Simulation summary

amorphous As27Ge8Te53.3Se11.7; r2SCAN+D3 (remark: a learned potential made the glass); ΔE_form: 0.0648 eV atom⁻¹
a-Ge21Si42Se37; r2SCAN+rVV10 (remark: a learned potential made the glass); density (d): 3.717 g/cm³; Young's modulus: 46.6 GPa; ⟨CN⟩: 3.25; mean bond length: 2.373 Å; per-atom formation energy: -0.0946 eV atom⁻¹
a-Sn13Ge48Te23Se16; r2SCAN with HSE06's shift (remark: a learned potential made the glass); index of refraction at 1550 nm: 4.748
amorphous Al42Te58 oxide; r2SCAN with HSE06's shift (remark: a learned potential made the glass); calculated Tauc gap: 4.04 eV; index of refraction at 633 nm: 1.946
amorphous 62.9HfO2·14.3Al2O3·22.9SiO2; r2SCAN with HSE06's shift (remark: a learned potential made the glass); calculated Tauc gap: 5.79 eV; index of refraction at 633 nm: 1.890
a-Si35B49H16 (at.%, 2.037 g/cm3); r2SCAN+rVV10 (remark: a learned potential made the glass); Young's modulus: 116 GPa; ⟨CN⟩: 5.12; mean bond length: 1.975 Å; per-atom formation energy: 0.172 eV atom⁻¹; pressure (p): -0.56 GPa
amorphous Hf53Nb33Ti14 oxide; r2SCAN+rVV10 (remark: a learned potential made the glass); density (d): 6.896 g/cm³; Young's modulus: 122 GPa; average cation coordination: 6.06; mean bond length: 2.041 Å; per-atom formation energy: -3.36 eV atom⁻¹
amorphous 63ZnO·20GeO2·17SnO2; r2SCAN meta-GGA (remark: a learned potential made the glass); εs: 13.2
Co53Fe36Nb11 amorphous alloy; r2SCAN meta-GGA (remark: a learned potential made the glass); density (d): 8.445 g/cm³; ⟨CN⟩: 12.7; mean bond length: 2.598 Å; per-atom formation energy: 0.0690 eV atom⁻¹
amorphous 71HfO2·25.2Nb2O5·3.9La2O3; r2SCAN meta-GGA (remark: a learned potential made the glass); εs: 21.4
amorphous Al39Si33Hf28 oxide; r2SCAN meta-GGA (remark: a learned potential made the glass); εs: 8.20
a-La0.64Al0.24Hf0.06Zr0.06O1.096N0.309; r2SCAN meta-GGA (remark: a learned potential made the glass); εs: 25.7
amorphous Nb50La32Zr18 oxide; r2SCAN with HSE06's shift (remark: a learned potential made the glass); calculated Tauc gap: 4.57 eV; index of refraction at 633 nm: 2.102
amorphous 41.8Al2O3·58.2TiO2; r2SCAN meta-GGA (remark: a learned potential made the glass); εs: 16.6
amorphous Hf35Al31Si26Zr8 oxide; r2SCAN+rVV10 (remark: a learned potential made the glass); density (d): 5.408 g/cm³; Young's modulus: 118 GPa; average cation coordination: 5.13; mean bond length: 1.926 Å; per-atom formation energy: -3.34 eV atom⁻¹
a-Ge17Si33S50; r2SCAN meta-GGA (remark: a learned potential made the glass); εs: 8.13
amorphous Si75Al19B6 oxide; r2SCAN+rVV10 (remark: a learned potential made the glass); density (d): 2.273 g/cm³; Young's modulus: 67.7 GPa; average cation coordination: 3.97; mean bond length: 1.631 Å; per-atom formation energy: -2.95 eV atom⁻¹
amorphous Ge41Sb28Se16Te15; r2SCAN with HSE06's shift (remark: a learned potential made the glass); index of refraction at 1550 nm: 4.830
amorphous Hf38Ge35Ta27 oxide; r2SCAN with HSE06's shift (remark: a learned potential made the glass); calculated Tauc gap: 5.04 eV; index of refraction at 633 nm: 1.950
a-Si0.66La0.17Y0.17O1.073N0.505; r2SCAN+rVV10 (remark: a learned potential made the glass); density (d): 3.912 g/cm³; Young's modulus: 104 GPa; average cation coordination: 4.92; mean bond length: 2.035 Å; per-atom formation energy: -2.64 eV atom⁻¹
a-Si0.85B0.15O0.203N1.148; r2SCAN meta-GGA (remark: a learned potential made the glass); εs: 7.75
amorphous Zr52Ta48 oxide; r2SCAN+rVV10 (remark: a learned potential made the glass); density (d): 6.786 g/cm³; Young's modulus: 112 GPa; average cation coordination: 6.10; mean bond length: 2.059 Å; per-atom formation energy: -3.33 eV atom⁻¹
amorphous 60.1GeO2·16.6Ta2O5·17.2PbO·6.1La2O3; r2SCAN with HSE06's shift (remark: a learned potential made the glass); calculated Tauc gap: 4.56 eV; index of refraction at 633 nm: 1.929
amorphous Hf17Te83 oxide; r2SCAN+rVV10 (remark: a learned potential made the glass); density (d): 5.989 g/cm³; Young's modulus: 52.6 GPa; average cation coordination: 4.40; mean bond length: 1.997 Å; per-atom formation energy: -1.53 eV atom⁻¹